Computed values

When a lithium atom occupying a zinc lattice site in MgZn3Se4 (magnesium zinc selenide) (P-43m) (ordered alloy, chemical potentials referenced to the elemental phases) is calculated with rev-vdW-DF2 with HSE06 band edges (remark: not checked against measurements), the defect formation energy E^f for a mid-gap Fermi level is -0.37 eV and the stable charge state q at midgap EF is -1 e.
When an erbium atom occupying a niobium lattice site in trigonal lithium metaniobate (using elemental reference phases for the atomic chemical potentials) is calculated with rev-vdW-DF2 with HSE06 band edges (remark: the guest's 4f shell is frozen; not checked against measurements), the defect formation energy E^f for a mid-gap Fermi level is 1.17 eV and the stable charge state q at midgap EF is -2 e.
We ran rev-vdW-DF2 with HSE06 band edges on a phosphorus atom occupying a germanium lattice site in Ge4Se3S (P-1) (ordered alloy, Wyckoff site 2i with 1 S and 2 Se neighbors at an average distance of 2.53 Å, chemical potentials of the pure elements) (remark: not checked against measurements) and found that its defect formation energy E^f for a mid-gap Fermi level is 1.16 eV and its stable charge state q at midgap EF is 1 e.
When an argon interstitial defect in indium monoantimonide (using elemental reference phases for the atomic chemical potentials) is calculated with r2SCAN+rVV10 with HSE06 band edges (remark: an unsure finite-size correction; a lower state may be missing; not checked against measurements), the defect formation energy E^f for a mid-gap Fermi level is 2.06 eV and the stable charge state q at midgap EF is 0.00 e.
When K on Zn's site in MgZnO2 (Pmc21) (an ordered alloy, with the pure elements as reservoirs) is calculated with r2SCAN with HSE06 band edges (remark: not converged with the cell's size; not checked against measurements), the defect formation energy E^f for a mid-gap Fermi level is 2.81 eV and the stable charge state q at midgap EF is -1 e.
When a copper interstitial defect in rhombohedral dibismuth triselenide (R-3m) (using elemental reference phases for the atomic chemical potentials) is calculated with r2SCAN+rVV10 with HSE06 band edges (remark: a lower state may be missing; not checked against measurements), the defect formation energy E^f for a mid-gap Fermi level is 0.18 eV and the stable charge state q at midgap EF is 1 e.
We ran r2SCAN+rVV10 with HSE06 band edges on a gadolinium atom occupying a bismuth lattice site in rhombohedral dibismuth tritelluride (R-3m) (using elemental reference phases for the atomic chemical potentials) (remark: the guest's 4f shell is frozen; not checked against measurements) and found that its defect formation energy E^f for a mid-gap Fermi level is -3.29 eV and its stable charge state q at midgap EF is 0.00 e.
When a chromium interstitial defect in Al8SbAs7 (F-43m) (ordered alloy, chemical potentials referenced to the elemental phases) is calculated with r2SCAN with HSE06 band edges (remark: a lower state may be missing; not checked against measurements), the defect formation energy E^f for a mid-gap Fermi level is 1.51 eV and the stable charge state q at midgap EF is 1 e.
When interstitial H in Al4Sb3As (P-43m) (an ordered alloy, with the pure elements as reservoirs) is calculated with rev-vdW-DF2 with HSE06 band edges (remark: a lower state may be missing; not checked against measurements), the defect formation energy E^f for a mid-gap Fermi level is 0.99 eV and the stable charge state q at midgap EF is -1 e.
When a manganese atom occupying a gallium lattice site in Ga3AlP4 (gallium aluminum phosphide) (P-43m) (ordered alloy, chemical potentials referenced to the elemental phases) is calculated with rev-vdW-DF2 with HSE06 band edges (remark: not checked against measurements), the defect formation energy E^f for a mid-gap Fermi level is 1.09 eV and the stable charge state q at midgap EF is -1 e.
When a calcium atom occupying an arsenic lattice site in monoclinic diarsenic triselenide (P21/c) (Wyckoff site 4e with 3 Se neighbors at an average distance of 2.42 Å, chemical potentials set to those of the pure elements) is calculated with HSE06 (remark: not checked against measurements), the defect formation energy E^f for a mid-gap Fermi level is -2.74 eV, the stable charge state q at midgap EF is -1 e, the formation energy (charge +3, Fermi level at VBM) is -3.75 eV, the formation energy (charge +1, Fermi level at VBM) is -3.53 eV and the formation energy (charge -1, Fermi level at VBM) is -1.72 eV.
When a bismuth atom occupying a molybdenum lattice site in rhombohedral moly disulfide (using elemental reference phases for the atomic chemical potentials) is calculated with r2SCAN+rVV10 with HSE06 band edges (remark: not checked against measurements), the defect formation energy E^f for a mid-gap Fermi level is 6.31 eV and the stable charge state q at midgap EF is -1 e.
When a bismuth atom occupying a phosphorus lattice site in gallium monophosphide (using elemental reference phases for the atomic chemical potentials) is calculated with HSE06 (remark: not checked against measurements), the defect formation energy E^f for a mid-gap Fermi level is 1.93 eV, the stable charge state q at midgap EF is 0.00 e, the formation energy (charge +1, Fermi level at VBM) is 1.78 eV and the formation energy (charge 0, Fermi level at VBM) is 1.93 eV.
We ran r2SCAN with HSE06 band edges on a beryllium atom occupying a magnesium lattice site in rutile magnesium difluoride (using elemental reference phases for the atomic chemical potentials) (remark: not checked against measurements) and found that its defect formation energy E^f for a mid-gap Fermi level is 2.29 eV and its stable charge state q at midgap EF is 0.00 e.
When W on La's site in rhombohedral LaAlO3 (R-3c) (in the growth that favours it most, with chemical potentials relative to the elements of 0 eV for W and -4.83 eV for La) is calculated with r2SCAN with HSE06 band edges (remark: not checked against measurements), the defect formation energy E^f for a mid-gap Fermi level is 3.29 eV.
We ran rev-vdW-DF2 with HSE06 band edges on a palladium interstitial defect in C40 moly disilicide (using elemental reference phases for the atomic chemical potentials) (remark: an unsure finite-size correction; a lower state may be missing; not checked against measurements) and found that its defect formation energy E^f for a mid-gap Fermi level is 4.44 eV and its stable charge state q at midgap EF is 0.00 e.
We ran r2SCAN with HSE06 band edges on a lithium atom occupying an aluminum lattice site in YAl3N4 (yttrium aluminum nitride) (Cm) (alloy with ordered site occupancy, 2a crystallographic site with 4 adjacent nitrogen atoms, 1.95 Å away on average, μi set to the energy per atom of each pure element) (remark: not checked against measurements) and found that its defect formation energy E^f for a mid-gap Fermi level is 3.68 eV and its stable charge state q at midgap EF is -2 e.
We ran HSE06 on interstitial Li in 2H-MoTe2 (P63/mmc) (with the pure elements as reservoirs) (remark: a lower state may be missing; not checked against measurements) and found that its defect formation energy E^f for a mid-gap Fermi level is -0.56 eV, its stable charge state q at midgap EF is 1 e, its formation energy (charge +1, Fermi level at VBM) is -1.17 eV and its formation energy (charge 0, Fermi level at VBM) is -0.18 eV.
We ran HSE06 on a vanadium atom occupying an aluminum lattice site in InAl3As4 (indium aluminum arsenide) (P-43m) (ordered alloy, chemical potentials referenced to the elemental phases) (remark: a hybrid suits this metal reservoir poorly; not checked against measurements) and found that its defect formation energy E^f for a mid-gap Fermi level is 0.57 eV, its stable charge state q at midgap EF is 0.00 e, its formation energy (charge 0, Fermi level at VBM) is 0.57 eV and its formation energy (charge -1, Fermi level at VBM) is 2.00 eV.
We ran rev-vdW-DF2 with HSE06 band edges on a silver interstitial defect in 1T-hafnium(IV) sulfide (P-3m1) (using elemental reference phases for the atomic chemical potentials) (remark: a lower state may be missing; not checked against measurements) and found that its defect formation energy E^f for a mid-gap Fermi level is 0.09 eV and its stable charge state q at midgap EF is 1 e.
When a silver atom occupying a lead lattice site in galena (lead monosulfide) (using elemental reference phases for the atomic chemical potentials) is calculated with r2SCAN+rVV10 with HSE06 band edges (remark: not checked against measurements), the defect formation energy E^f for a mid-gap Fermi level is 1.14 eV and the stable charge state q at midgap EF is -1 e.
When Nb on B's site in cubic BAs (F-43m) (with the pure elements as reservoirs) is calculated with HSE06 (remark: a hybrid suits this metal reservoir poorly; not checked against measurements), the defect formation energy E^f for a mid-gap Fermi level is 4.65 eV, the stable charge state q at midgap EF is 0.00 e, the formation energy (charge +2, Fermi level at VBM) is 3.92 eV, the formation energy (charge +1, Fermi level at VBM) is 3.95 eV, the formation energy (charge 0, Fermi level at VBM) is 4.65 eV and the formation energy (charge -1, Fermi level at VBM) is 5.84 eV.
When a potassium atom occupying a niobium lattice site in ζ-diniobium pentoxide (using elemental reference phases for the atomic chemical potentials) is calculated with HSE06 (remark: a hybrid suits this metal reservoir poorly; not checked against measurements), the defect formation energy E^f for a mid-gap Fermi level is 9.89 eV, the stable charge state q at midgap EF is -2 e, the formation energy (charge +4, Fermi level at VBM) is 4.34 eV, the formation energy (charge +3, Fermi level at VBM) is 5.81 eV, the formation energy (charge 0, Fermi level at VBM) is 10.37 eV and the formation energy (charge -1, Fermi level at VBM) is 12.03 eV.
We ran rev-vdW-DF2 with HSE06 band edges on a strontium atom occupying a boron lattice site in zinc-blende boron nitride (using elemental reference phases for the atomic chemical potentials) (remark: not converged with the cell's size; not checked against measurements) and found that its defect formation energy E^f for a mid-gap Fermi level is 14.08 eV and its stable charge state q at midgap EF is -1 e.
When interstitial Mn in InAl3P4 (P-43m) (an ordered alloy, with the pure elements as reservoirs) is calculated with r2SCAN with HSE06 band edges (remark: a lower state may be missing; not checked against measurements), the defect formation energy E^f for a mid-gap Fermi level is 1.15 eV and the stable charge state q at midgap EF is 2 e.
When a bromine atom occupying an oxygen lattice site in ferroelectric lithium metatantalate (using elemental reference phases for the atomic chemical potentials) is calculated with rev-vdW-DF2 with HSE06 band edges (remark: not checked against measurements), the defect formation energy E^f for a mid-gap Fermi level is 4.08 eV and the stable charge state q at midgap EF is 1 e.
When a silver interstitial defect in gamma-indium(II) selenide (using elemental reference phases for the atomic chemical potentials) is calculated with r2SCAN+rVV10 with HSE06 band edges (remark: a lower state may be missing; not checked against measurements), the defect formation energy E^f for a mid-gap Fermi level is 0.79 eV and the stable charge state q at midgap EF is 1 e.
When a selenium atom occupying a tellurium lattice site in rhombohedral diantimony tritelluride (substitutional 3a site bonded to 6 Sb, mean bond length at the site 3.17 Å, atoms exchanged with the pure elemental phases) is calculated with r2SCAN+rVV10 with HSE06 band edges (remark: an unsure finite-size correction; not checked against measurements), the defect formation energy E^f for a mid-gap Fermi level is -0.21 eV and the stable charge state q at midgap EF is 0.00 e.